Crystal  Space group  Theory  Calculated E_gap [eV]  measured
Tl2Ag2ZrS4  C222  hybrid DFT (HSE06)  2.23  -
Gd2S3  Pnma  hybrid DFT (HSE06)  1.52  Gd2S3 (phase not stated): band gap = 2.55 eV
Li2TiAg2  P4/nmm, #129  DFT (r2SCAN)  0.00  -
AgZn2GaS4  Pmn21, #31  HSEsol  2.80  -